| Compound | Space group | measured | Method | Bulk modulus [GPa] |
|---|---|---|---|---|
| Ti₃MnN | Pm3̄m | - | DFT-r2SCAN | 163 |
| zinc-blende lithium iodide | - | LiI (rock salt, Fm-3m): bulk modulus = 19.16 GPa (single crystal, 295 K, adiabatic, ultrasonic pulse) | r²SCAN+rVV10 | 17 |
| Mn₄NiSiB₂ | I4/mcm | - | DFT-r2SCAN | 156 |
| Ti2Mn3Si | R-3m | - | DFT-r2SCAN | 113 |
| Hf₂Sn₄Nb₂O₁₃ | P1 | - | DFT-r2SCAN | 97 |
| AgBiTeSe | R3m | - | r²SCAN+rVV10 | 61 |
| NiMnF₄ | I4₁md | - | r²SCAN+U | 109 |
| K₂Hg₂O₂(O₂) | Cmmm | - | DFT-r2SCAN | 36 |
| Y2ReFe3 | P63/mmc | - | DFT-r2SCAN | 106 |
| RbBC₈ | P6̄2m | - | r²SCAN+rVV10 | 92 |
| Ba2MoTcO6 | I4/mmm | - | DFT-r2SCAN | 183 |
| LiV₂Co₂Pd₇ | P4/mmm | - | DFT-PBEsol | 181 |